Calculated properties

When BaCoP2O8 [R-3, #148] is calculated with r2SCAN+U, the largest spin moment within a sphere is 0.98 μB. When Ca2Ir2Si [C2/c] is calculated with r2SCAN (remark: metallic, and in good metals electrons carry most of the heat), the bulk over shear modulus is 2.43, the longitudinal sound speed is 4.50 km/s, the transverse sound speed is 2.32 km/s, the mean sound speed is 2.60 km/s, the Debye temperature is 284 K and the minimum lattice thermal conductivity is 0.69 W/(m K).